DFT results

We ran DFT-PBEsol on monoclinic Cs₂NH₅ (space group Cm) and found that its static permittivity is 6.8. We ran MACE-MPA-0+D3(BJ) (machine-learned potential) on CdZn4Se4Te (space group Imm2) and found that its shear modulus (Hill average) is 18.98 GPa, its Young's modulus (Hill average) is 51.21 GPa, its Poisson's ratio (Hill average) is 0.349, its longitudinal speed of sound in a polycrystal is 3.882 km/s, its transverse speed of sound in a polycrystal is 1.869 km/s and its elastic Debye temperature is 214.0 K.